Computed values

Crystal & Space group & Case & Method & Remark & Equilibrium activation energy of diffusion by Zr vacancies, from its most stable site (Zr-rich) [eV] & Equilibrium activation energy of diffusion by Zr vacancies, from its most stable site (N-rich) [eV] \\
\hline
ZrN & Fm-3m & dissolved Ti, rich limits set by the pure elements or spontaneous vacancies, ignoring other compounds & optB86b-vdW on r²SCAN geometries & the same calculation in r2SCAN missed its lab check & 6.76 & 3.94 \\